DFT results

According to LDA, half-Heusler CoTiSb (+2.4% axial strain in the [110] direction) has a mean atomic volume of 16 Å^3/atom.